First-principles data

r²SCAN gives an O atom (bonded to 1 Ga and 3 Zn at 1.84 to 2.22 Å) in amorphous InGaZnO4 (defect-free, quenched sample 5) (remark: such values missed their lab check; a learned potential made the glass) a ¹⁷O NMR quadrupolar coupling parameter C_Q of -2.28 MHz and a quadrupolar asymmetry of 0.30.